{"compound": "GaO6Sb3", "space_group": "P-3", "method": "r2SCAN+rVV10", "E_form [eV per atom]": -1.54}
{"compound": "Fe3Ge", "space_group": "Pmmn", "method": "DFT-r2SCAN", "E_form [eV per atom]": -0.01}
{"compound": "GeMn2Se5", "space_group": "P-3", "method": "r2SCAN+rVV10", "E_form [eV per atom]": -0.57}
{"compound": "BLa7", "space_group": "P63/mmc", "method": "DFT-r2SCAN", "E_form [eV per atom]": 0.05}